| Formula | System | Theory | Remark | Result |
|---|---|---|---|---|
| tetragonal P42/nmc Hf₀.₅Zr₀.₅O₂ with Ge substituting 6.25% of the cations | in-plane cell vectors of the polar phase's (111) plane scaled by -3% biaxial strain, own orientation of lowest energy, one special quasi-random Hf₁₅Zr₁₅Ge₂O₆₄ cell | r²SCAN | the same calculation in r2SCAN+rVV10 missed its lab check; the tetragonal cell is distorted, and is tetragonal only on average | mean static dielectric constant at fixed strain 28.2; out-of-plane static dielectric constant (constant strain, fourfold axis ~55° from the surface normal) 24.9; lowest principal low-frequency permittivity at constant strain, electronic plus ionic 17.1; intermediate principal component of the static permittivity tensor (clamped) 29.8; largest eigenvalue of the static dielectric tensor at fixed strain 37.7 |
| Al-doped rutile TiO₂ with 2 Al replacing Ti and 1 O vacancy per 16 formula units | film orientation: (100), biaxial strain: +2%, configuration: lowest-energy found, space group: P1, axes: ideal rutile, single domain, T: 0 K, strain fixed | r2SCAN+rVV10 with PBEsol's Born charges and ε∞ | this method missed its lab check; the rutile cell can't hold a distortion that may lower it; the cell is polar, so this may be a frozen ferroelectric's response; undoped rutile TiO2 comes out much too soft | average static dielectric constant 101; static dielectric constant ε_s normal to the film plane 80.4; a-axis static dielectric constant 80.7; static permittivity in the b direction 99.8; total (ionic + electronic) dielectric constant in the c direction 123 |
| Hf₀.₅Zr₀.₅O₂ (polar orthorhombic Pca2₁) doped with Ga on 6.25% of the cation sublattice and charge-balanced by vacancies on 1.56% of O sites | (001) epitaxial film, +1% biaxial strain, alloy modeled by one Hf₁₅Zr₁₅Ga₂O₆₃ SQS | r2SCAN+rVV10 | not checked against measurements | mean static dielectric constant at fixed strain 25.4; low-frequency dielectric constant along the growth direction at constant strain 28.5; direction-averaged optical permittivity 4.82; static dielectric constant for E ∥ a (long axis), clamped cell 20.6; static relative permittivity ε_r along the b axis at constant strain 27.1; static dielectric constant parallel to the polarization axis c at constant strain 28.5 |
| t-Hf₀.₅Zr₀.₅O₂ (P42/nmc) | in-plane cell vectors of the polar phase's (011) plane scaled by -2% biaxial strain, own orientation of lowest energy, one special quasi-random Hf₁₆Zr₁₆O₆₄ cell | LDA | the same calculation in r2SCAN+rVV10 missed its lab check; functionals disagree widely | mean static dielectric constant at fixed strain 54.2; out-of-plane static permittivity at fixed strain, fourfold axis in plane 105.9; lowest principal low-frequency permittivity at constant strain, electronic plus ionic 19.4; intermediate principal component of the static permittivity tensor (clamped) 37.4; largest eigenvalue of the static dielectric tensor at fixed strain 105.9 |
| Zr-doped rutile TiO₂ (2 Zr replacing Ti in 8 formula units) | one quasi-random cell, stress-free, space group P1, the ideal rutile cell's axes a ≤ b, single domain at 0 K and fixed strain | r2SCAN+rVV10 with PBEsol's Born charges and ε∞ | this method missed its lab check; the cell is polar, so this may be a frozen ferroelectric's response; undoped rutile TiO2 comes out much too soft | average static dielectric constant 118; a-axis static dielectric constant 112; static permittivity in the b direction 140; total (ionic + electronic) dielectric constant in the c direction 101 |
| polar orthorhombic (Pca21) ZrO2 with Co on 3.12% of the cation sites and compensating vacancies on 1.56% of the O sites | stress-free, one quasi-random Zr31CoO63 cell | LDA | the gap is narrow, which makes responses unsure | mean static dielectric constant at fixed strain 24.8; static dielectric constant for E ∥ a (long axis), clamped cell 21.3; static relative permittivity ε_r along the b axis at constant strain 26.4; static dielectric constant parallel to the polarization axis c at constant strain 26.7 |
| (Al, F) co-doped rutile TiO₂ with 1 Al replacing Ti and 1 F replacing O in 8 formula units | most stable configuration found, fully relaxed cell, monoclinic Cm, parent rutile axes with a ≤ b, monodomain, constant strain, T = 0 K | r2SCAN+rVV10 with PBEsol's Born charges and ε∞ | this method missed its lab check; undoped rutile TiO2 comes out much too soft | average static dielectric constant 90.6; a-axis static dielectric constant 77.2; static permittivity in the b direction 77.2; total (ionic + electronic) dielectric constant in the c direction 117 |
| tetragonal (P42/nmc) Hf0.5Zr0.5O2 with Ba on 3.12% of the cation sites and compensating vacancies on 1.56% of the O sites | clamped to the polar phase's (111) plane at +3% biaxial strain, in its own lowest orientation, one quasi-random Zr16Hf15BaO63 cell | PBEsol | the same calculation in r2SCAN+rVV10 missed its lab check; the tetragonal cell is distorted, and is tetragonal only on average | mean static dielectric constant at fixed strain 31.2; out-of-plane static dielectric constant (constant strain, fourfold axis ~55° from the surface normal) 25.9; lowest principal low-frequency permittivity at constant strain, electronic plus ionic 25.6; intermediate principal component of the static permittivity tensor (clamped) 28.3; largest eigenvalue of the static dielectric tensor at fixed strain 39.8 |
| polar orthorhombic (Pca21) Hf0.5Zr0.5O2 with Ga on 12.5% of the cation sites and compensating vacancies on 3.12% of the O sites | stress-free, one quasi-random Hf14Zr14Ga4O62 cell | r2SCAN+rVV10 | - | mean static dielectric constant at fixed strain 24.0; static dielectric constant for E ∥ a (long axis), clamped cell 19.8; static relative permittivity ε_r along the b axis at constant strain 24.4; static dielectric constant parallel to the polarization axis c at constant strain 27.9 |
| anatase TiO2 with 1 Gd for Ti and 1 F for O in 8 formula units | lowest arrangement found, stress-free, space group Cm, the ideal anatase cell's axes a ≤ b, single domain at 0 K and fixed strain | PBEsol | the same calculation in r2SCAN+rVV10 missed its lab check; a very soft mode makes the permittivity uncertain along one axis; functionals disagree over twofold along one direction; the cell is polar, so this may be a frozen ferroelectric's response | average static dielectric constant 123; a-axis static dielectric constant 42.9; static permittivity in the b direction 300; total (ionic + electronic) dielectric constant in the c direction 25.3 |
| P21/c monoclinic phase of ZrO₂ with Ca dopants at 9.38% of cation sites and charge-neutralizing O vacancies at 4.69% of sites | fully relaxed, single Zr₂₉Ca₃O₆₁ SQS | r²SCAN | - | mean static dielectric constant at fixed strain 19.5; lowest principal low-frequency permittivity at constant strain, electronic plus ionic 17.0; intermediate principal component of the static permittivity tensor (clamped) 20.1; largest eigenvalue of the static dielectric tensor at fixed strain 21.3 |
| Ti-doped m-HfO₂ (P21/c), 3.12 cat% Ti | fully relaxed, single Hf₃₁TiO₆₄ SQS | r²SCAN | - | mean static dielectric constant at fixed strain 18.3; lowest principal low-frequency permittivity at constant strain, electronic plus ionic 14.9; intermediate principal component of the static permittivity tensor (clamped) 19.0; largest eigenvalue of the static dielectric tensor at fixed strain 21.0 |
| polar orthorhombic (Pca21) HfO₂ with La on 3.12% of the cation sites and F on 1.56% of the anion sites | fully relaxed, single Hf₃₁LaO₆₃F SQS | HSE06 | - | mean static dielectric constant at fixed strain 21.2; static dielectric constant for E ∥ a (long axis), clamped cell 18.8; static relative permittivity ε_r along the b axis at constant strain 22.8; static dielectric constant parallel to the polarization axis c at constant strain 21.9 |
| tetragonal (P42/nmc) HfO2 with Sc on 3.12% of the cation sites and H on 1.56% of the anion sites | stress-free, one quasi-random Hf31ScO63H cell | PBEsol | the same calculation in r2SCAN+rVV10 missed its lab check; functionals disagree widely | mean static dielectric constant at fixed strain 83.1; lowest principal low-frequency permittivity at constant strain, electronic plus ionic 18.3; intermediate principal component of the static permittivity tensor (clamped) 113.5; largest eigenvalue of the static dielectric tensor at fixed strain 117.6 |
| KNbO₃ perovskite | (001) film at +3% biaxial strain, space group Amm2, pseudocubic axes a ≤ b, single domain at 0 K and fixed strain | PBEsol | the same calculation in r2SCAN+rVV10 missed its lab check; the cell is polar, so this may be a frozen ferroelectric's response | average static dielectric constant 31.1; static dielectric constant ε_s normal to the film plane 59.3; a-axis static dielectric constant 17.0; static permittivity in the b direction 17.0; total (ionic + electronic) dielectric constant in the c direction 59.3 |
| perovskite SrTiO₃ with 7 Ti replaced by Zr in a supercell of 8 formula units | single SQS realization, relaxed to zero stress then held at constant strain, P-1 symmetry, a ≤ b ≤ c in the pseudocubic frame, monodomain state at 0 K | LDA | the same calculation in r2SCAN+rVV10 missed its lab check; omits the quantum motion that keeps real SrTiO3 non-polar | average static dielectric constant 55.2; a-axis static dielectric constant 57.8; static permittivity in the b direction 57.1; total (ionic + electronic) dielectric constant in the c direction 50.7 |
| polar orthorhombic (Pca21) ZrO2 | (011) film at +2% biaxial strain | r²SCAN | not checked against measurements | mean static dielectric constant at fixed strain 28.4; low-frequency dielectric constant along the growth direction at constant strain 30.0; direction-averaged optical permittivity 5.02; static dielectric constant for E ∥ a (long axis), clamped cell 22.8; static relative permittivity ε_r along the b axis at constant strain 30.7; static dielectric constant parallel to the polarization axis c at constant strain 31.6 |
| o-ZrO₂ (Pca2₁, polar) with 1.56% of O sites vacant and uncompensated | (111) film under 0% biaxial epitaxial strain, Zr₃₂O₆₃ cell | LDA | not checked against measurements | mean static dielectric constant at fixed strain 24.5; low-frequency dielectric constant along the growth direction at constant strain 24.7; direction-averaged optical permittivity 5.78; static dielectric constant for E ∥ a (long axis), clamped cell 21.5; static relative permittivity ε_r along the b axis at constant strain 26.7; static dielectric constant parallel to the polarization axis c at constant strain 25.5 |
| perovskite BaTiO₃ with 2 Ti replaced by Hf in a supercell of 8 formula units | one quasi-random cell, stress-free, space group Cm, pseudocubic axes a ≤ b ≤ c, single domain at 0 K and fixed strain | r2SCAN+rVV10 with PBEsol's Born charges and ε∞ | this method missed its lab check; the cell is polar, so this may be a frozen ferroelectric's response | average static dielectric constant 38.3; a-axis static dielectric constant 44.7; static permittivity in the b direction 44.7; total (ionic + electronic) dielectric constant in the c direction 25.7 |
| P21/c ZrO₂ co-doped with 6.25% Al and 3.12% Ge on the cation sublattice, charge-compensated by vacancies on 1.56% of O sites | fully relaxed, single Zr₂₉Al₂GeO₆₃ SQS | PBEsol | - | mean static dielectric constant at fixed strain 20.2; lowest principal low-frequency permittivity at constant strain, electronic plus ionic 17.6; intermediate principal component of the static permittivity tensor (clamped) 20.6; largest eigenvalue of the static dielectric tensor at fixed strain 22.3 |
| P42/nmc-phase HfO₂ whose cation sites are 6.25% Sc and whose O sites are 1.56% vacant, the vacancies compensating the dopant | in-plane cell vectors of the polar phase's (111) plane scaled by -3% biaxial strain, own orientation of lowest energy, one special quasi-random Hf₃₀Sc₂O₆₃ cell | r2SCAN+rVV10 | this method missed its lab check; the tetragonal cell is distorted, and is tetragonal only on average | mean static dielectric constant at fixed strain 20.5; out-of-plane static dielectric constant (constant strain, fourfold axis ~55° from the surface normal) 18.0; lowest principal low-frequency permittivity at constant strain, electronic plus ionic 15.9; intermediate principal component of the static permittivity tensor (clamped) 20.8; largest eigenvalue of the static dielectric tensor at fixed strain 24.8 |
| polar orthorhombic (Pca21) Hf₀.₅Zr₀.₅O₂ with Al on 12.5% of the cation sites and F on 6.25% of the anion sites | fully relaxed, single Hf₁₄Zr₁₄Al₄O₆₀F₄ SQS | HSE06 | a more distorted form of the stress-free polar phase is lower | mean static dielectric constant at fixed strain 25.3; static dielectric constant for E ∥ a (long axis), clamped cell 19.1; static relative permittivity ε_r along the b axis at constant strain 24.9; static dielectric constant parallel to the polarization axis c at constant strain 31.9 |
| polar orthorhombic (Pca21) Hf0.5Zr0.5O2 with La on 6.25% of the cation sites, Ce on 3.12% of the cation sites and compensating vacancies on 1.56% of the O sites | stress-free, one quasi-random Zr15Hf14La2CeO63 cell | r²SCAN | - | mean static dielectric constant at fixed strain 25.7; static dielectric constant for E ∥ a (long axis), clamped cell 22.1; static relative permittivity ε_r along the b axis at constant strain 27.1; static dielectric constant parallel to the polarization axis c at constant strain 27.8 |
| P21/c monoclinic phase of ZrO₂ with Mg dopants at 6.25% of cation sites and charge-neutralizing O vacancies at 3.12% of sites | in-plane cell vectors of the polar phase's (001) plane scaled by +2% biaxial strain, own orientation of lowest energy, one special quasi-random Zr₃₀Mg₂O₆₂ cell | r2SCAN+rVV10 | not checked against measurements | mean static dielectric constant at fixed strain 18.8; ε_zz(0) at fixed strain, z along the film normal, long and twofold axes perpendicular to z 20.5; direction-averaged optical permittivity 4.72; lowest principal low-frequency permittivity at constant strain, electronic plus ionic 16.4; intermediate principal component of the static permittivity tensor (clamped) 19.5; largest eigenvalue of the static dielectric tensor at fixed strain 20.5 |